{"compound": "CoGe3Ni2Si3", "space_group": "I-4m2, No. 119", "system": "on the lattice of CoPd3Ni2Si3", "method": "DFT (r2SCAN)", "calculated energy band gap [eV]": 0.0}
{"compound": "NaLiAsPN4", "space_group": "I-4, No. 82", "system": "-1.5% uniaxial strain along [001]", "method": "HSE06@PBE", "calculated energy band gap [eV]": 5.5}